First-principles data

Q: What does optB88-vdW//rev-vdW-DF2 give for loss of one N atom from adsorbed HCN to the surface, forming CH* and N*, on Si-terminated TiSi2 (C54) (111) (remark: the same calculation in rev-vdW-DF2 missed its lab check)?
A: The intrinsic activation energy of the surface step, from the adsorbed reactant is 1.10 eV and the ETS relative to the gas-phase reactant is -0.58 eV.

Q: What does HSE06 (relaxed in HSE06) give for V_O defect in amorphous Ga2O3 (sample average, EF set to the CBM, μ = ½E(O2)) (remark: a learned potential made the glass; not checked against measurements)?
A: The defect formation energy at the lowest-energy site, q = +2 is 3.53 eV and the defect formation energy at the lowest-energy site, q = 0 is 2.85 eV.

Q: What does r2SCAN + T-matrix and Boltzmann transport give for a substitutional antimony impurity at the zinc site in rhombohedral ZnInGaO4 in R3m, no. 160 (ordered cell, defect charge +3, defect density 1e20 cm⁻³, scattering by free carriers not included) (remark: this method missed its lab check on dopants that give free carriers; the real, disordered material conducts heat much less well)?
A: The average defect scattering rate of 0.5 THz phonons from mass contrast alone is 0.0040 ns⁻¹, the average defect scattering rate of 1 THz phonons from mass contrast alone is 0.075 ns⁻¹, the average defect scattering rate of 1.5 THz phonons from mass contrast alone is 0.52 ns⁻¹, the average defect scattering rate of 2 THz phonons from mass contrast alone is 3.3 ns⁻¹, the average defect scattering rate of 3 THz phonons from mass contrast alone is 30 ns⁻¹ and the average defect scattering rate of 4 THz phonons from mass contrast alone is 37 ns⁻¹.

Q: What does PBE0-D3(BJ)/SMD//B3LYP-D4 with no outer waters give for the aqueous conversion of [Co(H2PO2)(H2O)5]⁺ (octahedral, quartet, ligand bound by 1 O) to [Co(H2PO2)(H2O)4]⁺ (trigonal bipyramidal, quartet, ligand bound by 1 O) (balanced by liquid water; ligand, in any protonation state: hypophosphite) (remark: not checked against measurements)?
A: The standard ΔG at 25 °C is 17.2 kJ/mol.

Q: What does HSE06 on r2SCAN geometries give for hexagonal Si3N4 in P6_3/m, no. 176 (β-Si3N4 prototype, stretched along [0001] with all other strains free to relax) (remark: the same calculation in r2SCAN missed its lab check)?
A: The ideal tensile strength estimated at the r2SCAN peak strain is 59.8 GPa.

Q: What does DFT (r2SCAN) give for a pair made of a substitutional germanium impurity at the silicon site and a silicon-site vacancy in quartz (SiO2) in P3_221, no. 154 (q = 0)?
A: The O Bader charge (one atom, 4.2 Å from the defect center) is -1.63 e, the O Bader charge (one atom, 4.3 Å from the defect center) is -1.62 e, the Si Bader charge (one atom, 4.4 Å from the defect center) is 3.26 e, the Si Bader charge (one atom, 4.6 Å from the defect center) is 3.25 e and the Si Bader charge (one atom, 5.2 Å from the defect center) is 3.26 e.

Task: estimate the PBEsol on rescaled r2SCAN geometries result for a free-standing (0001) slab, 1.88 nm thick, of hexagonal TaN in P-6m2, no. 187 (thickness 13 atomic layers, two Ta-terminated surfaces, T = 300 K, I ∥ [1-100]) (remark: not checked against measurements; functionals differ widely on its moments).
Answer: ballistic electrical conductance per unit transverse length 8.78 G₀/nm, Sharvin conductance per unit cross section GSh/A 0.364 ×10¹⁵ S/m², ballistic conductance per unit area normalised by its bulk value 7.86 and σ/σ_bulk (same constant τ) 7.28

Q: What does r2SCAN+rVV10 give for the reaction [C5H7O2]* + Mo(PhEt)2 → [C5H7O2]Mo(PhEt)* + PhEt (Mo(PhEt)2 = bis(ethylbenzene)molybdenum) at a full inhibitor layer of acetylacetone (enol) (bound by Hacac + OH* → C5H7O2* + H2O; 3.6 per nm²) on amorphous Al2O3 with 7.2 OH/nm² (supercell area of 1.11 nm²) (remark: not checked against measurements; from a constrained structure, not a true saddle; one patch of a glass that a learned potential made; the slab has a lower form; the top may be a constrained point on the way into the layer; the true top may be higher)?
A: The apparent activation energy relative to the separated reactants is 1.68 eV.

Task: estimate the r2SCAN+rVV10 result for Ca/Ge co-substituted wurtzite AlN with cation-site fractions of 16.7% Ca and 16.7% Ge (unstressed, disorder represented by a single Al32Ca8Ge8N48 quasirandom cell).
Answer: mean BEC of N perpendicular to c -2.60 e and mean c-axis Born effective charge of N -2.69 e

Task: estimate the scalar-relativistic r2SCAN result for a single gas-phase pair of neutral Xe and La atoms (stationary La atom bombarded by Xe at the stated lab energy, classical treatment, repulsive wall only, lowest state found) (remark: not checked against measurements).
Answer: elastic stopping cross section at 195 eV 667 eV Å², elastic stopping cross section at 584 eV 1200 eV Å², elastic stopping cross section at 1945 eV 2120 eV Å² and elastic stopping cross section at 5836 eV 3350 eV Å²

Q: What does detailed balance with unit sticking on optB88-vdW//rev-vdW-DF2 give for MoCl3 on Si-terminated tetragonal MoSi2(112) (remark: the same calculation in rev-vdW-DF2 missed its lab check on binding energies; some starts fell apart, so it may be short-lived)?
A: The desorption rate constant at 200 °C, log10(k/s⁻¹) is -30.9, the desorption rate constant at 300 °C, log10(k/s⁻¹) is -22.3 and the desorption rate constant at 400 °C, log10(k/s⁻¹) is -16.4.

Q: What does r2SCAN+rVV10 give for a free-standing (100) film of 5 cation layers cut from antipolar orthorhombic (Pbca) Hf0.5Zr0.5O2 (indexed on a 10.0 × 5.2 × 5.1 Å cell, Hf and Zr in alternate planes, bare) (remark: not checked against measurements; the k-mesh can miss a band edge)?
A: The ionization energy (IE) on the side with the higher vacuum energy is 7.47 eV, the ionisation energy on the lower-vacuum-level side is 7.18 eV, the χ (face with higher E_vac) is 3.51 eV, the electron affinity relative to the lower of the film's two vacuum levels is 3.22 eV and the computed band gap (counting any surface states) is 3.96 eV.

Q: What does transition-state theory on HSE06-D3(BJ)//r2SCAN+rVV10 give for the reaction SiH4(g) → SiH3* + H* (dissociative adsorption) at the two atoms of one dimer (bare Ge and bare Ge) on H/Si(001)-(2×1), H-covered everywhere but the reaction site (surface supercell of 2.36 nm²) (remark: r2SCAN+rVV10 missed its lab check on barriers)?
A: The log10 of the rate in s⁻¹ per unoccupied site for gas-phase reactant at 1 Torr crossing the barrier at 400 °C is 1.8, the log10 of the rate in s⁻¹ per unoccupied site for gas-phase reactant at 1 Torr crossing the barrier at 600 °C is 2.2, the log10 of the rate in s⁻¹ per unoccupied site for gas-phase reactant at 1 Torr crossing the barrier at 800 °C is 2.5, the log10 of the rate in s⁻¹ per unoccupied site for gas-phase reactant at 1 Torr crossing the barrier at 1000 °C is 2.7, the log10(k/s⁻¹) from the adsorbed state at 400 °C is 8.2 and the log10(k/s⁻¹) from the adsorbed state at 600 °C is 9.1.

Q: What does r2SCAN-D4//ωB97X-D3(BJ) give for the loss of SH from Ta(SH)5 to give Ta(SH)4 in the gas phase (remark: not checked against measurements)?
A: The D_0 is 2.55 eV.

Task: estimate the r2SCAN+rVV10 result for dicobalt hexacarbonyl tert-butylacetylene adsorbed on Si(100)-(2×1), with one Cl on each dimer atom (non-dissociative adsorption, θ = 0.42 nm⁻²).
Answer: net atoms-in-molecules (Bader) charge on the adsorbate -0.01 e and adsorption-induced vacuum level shift 0.16 eV

Q: What does DFT (r2SCAN) give for an O atom (bonded to 2 In and 1 Ga; 3.70 Å from the defect) at interstitial H (charge +1; as a hydroxyl; nearest metals Ga at 2.3 Å, In at 2.6 Å, In at 2.8 Å, In at 3.0 Å and In at 3.0 Å) in amorphous oxide of In and Ga in the atomic ratio 3:1 (remark: not checked against measurements; a learned potential made the glass; without the cell's charged background, about 0.2 eV higher per unit of positive charge; with the core hole its sign may differ)?
A: The initial-state O 1s binding energy relative to the average for oxygen in the defect-free film is -0.22 eV and the initial-state ΔBE(O 1s) vs. the same atom without the defect is -0.04 eV.

Task: estimate the RPBE//rev-vdW-DF2 result for NH2 adsorbed on Mo(110) precovered with 12.5 NH per nm² (1.12 nm² cell) (remark: the same calculation in rev-vdW-DF2 missed its lab check on clean surfaces).
Answer: formation energy referenced to gas-phase NH3 and H2 0.07 eV and change in adsorption energy relative to the clean surface (positive = weaker binding) 0.80 eV

Q: What does binary-encounter-Bethe (BEB) theory on Hartree-Fock orbitals with an ωB97M-V threshold give for gaseous AlMe2(iBu) (name: isobutyldimethylaluminium) (remark: not checked against measurements)?
A: The total ionisation cross section σ_ion for 70 eV electrons is 19.9 Å², the total ionisation cross section σ_ion for 100 eV electrons is 19.2 Å², the total ionisation cross section σ_ion for 200 eV electrons is 14.9 Å², the total ionisation cross section σ_ion for 500 eV electrons is 8.60 Å² and the total ionisation cross section σ_ion for 1000 eV electrons is 5.17 Å².

Q: What does DFT (LDA) give for polar orthorhombic Hf0.5Zr0.5O2 (space group 29) with a cation-site Ce fraction of 12.5% (coherently strained (111) film, +2% biaxial, disorder represented by one Hf14Zr14Ce4O64 quasirandom cell, single ferroelectric domain, 1-axis long, 3-axis parallel to the fluorite-referenced polarization) (remark: not checked against measurements)?
A: The elastic constant C44 is 78 GPa, the elastic constant C55 is 69 GPa and the elastic constant C66 is 103 GPa.

Task: estimate the ωB97M-V/C-PCM//B3LYP-D4 result for the reaction of H3PO4 with AlF2(H2O)–OAl(OH)2(H2O) (model compound for Al2O3) that cleaves the Al–O linkage in aqueous solution (3 extra explicit H2O, [etchant] = 1 M, incoming ligand coordinates to the metal first) (remark: this method missed its lab check; the change with temperature is unreliable; the metal has fewer neighbors than in many solids, so may react far more easily than its film; the metal may hold too few waters; ωB97M-V's barriers on metals are below measured ones; forms with a further bridge, which can be much lower, were left out).
Answer: log10 of the Eyring rate constant per bond (s⁻¹) at 80 °C and 1 M etchant 8.1 and log10 of the Eyring rate constant per bond (s⁻¹) at 160 °C and 1 M etchant 9.0

Task: estimate the r2SCAN+rVV10 on rescaled r2SCAN geometries result for S trapped at a vacancy in W in Im-3m (remark: not checked against measurements).
Answer: log₁₀(N_vac/N_host) for a trapped S fraction of 0.5 at T = 100 °C -99.2, log₁₀(N_vac/N_host) for a trapped S fraction of 0.5 at T = 400 °C -55.5 and log₁₀(N_vac/N_host) for a trapped S fraction of 0.5 at T = 800 °C -35.3

Task: estimate the DFT (LDA) result for polar orthorhombic HfO2 (space group Pca2₁) (single-domain (111) epitaxial film at -3% in-plane biaxial strain, 1 ∥ long axis, 3 ∥ polarization defined relative to the fluorite phase) (remark: not checked against measurements).
Answer: elastic constant C11 494 GPa, elastic constant C22 441 GPa, elastic constant C33 396 GPa, elastic constant C23 155 GPa, elastic constant C13 168 GPa and elastic constant C12 220 GPa

Q: What does rev-vdW-DF2 give for cyclo[C(CH2CH3)(SiI2)CHCHCHCH] adsorbed on the Ni-terminated (100) surface of δ-Ni2Si (lattice axes b < a < c) (remark: this method missed its lab check; some starts fell apart, so it may be short-lived)?
A: The reaction energy of formation from gaseous CH4, SiH4, HI and H2 is 2.29 eV.

Task: estimate the ωB97X-D3(BJ) result for the reactant complex of the gas-phase abstraction Ru(cymene)(chd) + H → Ru(cyclo[CH2CHCHCHCHCH])(cymene) + H2 (doublet; chd: 1,3-cyclohexadiene, cymene: p-cymene).
Answer: entropy change from the isolated reactants at 298 K and 1 bar -94.6 J/(mol K), r_Ru–H (extra reactant–reactant bond) 1.62 Å, Ru–H Mayer BO (additional inter-reactant bond) 0.83, Σq_Hirshfeld (atoms of reactant 1) 0.10 e and fragment spin population of reactant 1 0.91

Q: What does r2SCAN+rVV10 give for a neutral Si atom on Ga's site in GaN(10-10) surface without adsorbates (surface supercell of 1.32 nm²) (remark: this method missed its lab check; the reference has a trapped carrier, so it depends on that one's depth)?
A: The energy change on moving the atom from the sixth layer to the top layer is -0.27 eV, the E_seg(6→2), negative = favourable is -1.18 eV, the 6th-to-3rd-layer segregation energy, negative when segregation is favoured is -0.23 eV and the energy of the atom in the fourth layer relative to the sixth layer is -0.34 eV.

Task: estimate the r2SCAN + one-dimensional multiphonon theory with HSE06 coupling result for a substitutional cobalt impurity at the gallium site in GaN (N↑ − N↓ equivalent to 4 μB at q = 0 and 3 μB at q = -1) (remark: other routes probably dominate; depends on where the coupling is taken; such values missed their lab check badly, and real capture can be far faster).
Answer: direct nonradiative multiphonon electron capture cross section at T = 300 K, initial charge state 0 1.4e-19 cm²

Q: What does transition-state theory on rev-vdW-DF2//r2SCAN+rVV10 give for the reaction [C5H7O2]* + MoCl5 → Cl* + [C5H7O2]MoCl4* at a full inhibitor layer of acetylacetone (enol) (bound by Hacac → C5H7O2* + ½ H2; 3.4 per nm²) on bare TiN(100) surface (at a gas pressure of 10 Pa, in a 1.78 nm² simulation cell) (remark: not checked against measurements; each molecule is taken to wait as the bound ion; from a constrained structure, not a true saddle; other bonds change too; the adsorbed precursor is ionized, so this holds only at about one per cell; the product can fall back, so it assumes a further step that takes 1 s; with estimated vibrations)?
A: The log10 of the site-normalized net reaction rate in s⁻¹ at 250 °C, with competing channels neglected is -12.4, the log10 of the site-normalized net reaction rate in s⁻¹ at 400 °C, with competing channels neglected is -8.9 and the log10 of the site-normalized net reaction rate in s⁻¹ at 550 °C, with competing channels neglected is -9.6.

Q: What does DFT (PBEsol) give for C substituting for Si at the Σ3 (112)[1-10] symmetric tilt grain boundary in fluorite CoSi2 (one solute atom per 1.04 nm²) (remark: not checked against measurements)?
A: The energy of the solute at its most stable segregation site minus that on a substitutional site in bulk CoSi2 is -0.85 eV.

Task: estimate the RPBE result for Ag at the [001] Σ13 (320) symmetric tilt grain boundary in fcc Cu (one segregated atom for every 0.69 nm² of boundary) (remark: only its sign in r2SCAN was checked against measurements).
Answer: ΔW_sep per solute atom (Rice-Wang), as-cleaved solute site, negative for embrittlement -0.12 eV

Task: estimate the r2SCAN-D4/SMD//B3LYP-D4 result for aqueous-phase H2PO4⁻ attack cleaving the B–O linkage of a B(OH)2-OSi(OH)3 cluster representing borosilicate glass (associative attack at 1 molar etchant, with 3 more water molecules included explicitly) (remark: this method missed its lab check; in ωB97M-V/SMD it lies below a neighboring minimum, so is no barrier from that side).
Answer: ΔG‡(TS2, H transfer) measured from the separated reactants at 25 °C 21.5 kJ/mol and free energy at 25 °C of the third activated complex (cleavage of the B-O bond) with the separated reactants taken as zero 26.9 kJ/mol

Q: What does ωB97M-V//ωB97X-D3(BJ) give for the dipolar dissociation (DD) channel e⁻ + HfCl4(PH3) → Cl⁻ + [HfCl3(PH3)]⁺ + e⁻ (gas phase) (remark: not checked against measurements)?
A: The 0 K thermochemical limit for the reaction is 7.64 eV.

Q: What does r2SCAN+rVV10 give for the reaction [C2H3O2]* + RuCpEt(CO)2 → [C2H3O2]Ru(C5H5)Et(CO)* + CO (RuCpEt(CO)2 = dicarbonyl(cyclopentadienyl)(ethyl)ruthenium) at a full inhibitor layer of acetic acid (bound by AcOH → C2H3O2* + ½ H2; 7.6 per nm²), less one molecule per cell, on clean ruthenium (0001) surface (supercell area of 1.57 nm²) (remark: not checked against measurements; from a constrained structure, not a true saddle)?
A: The apparent activation energy relative to the separated reactants is 2.43 eV and the activation barrier from the adsorbed state is 2.95 eV.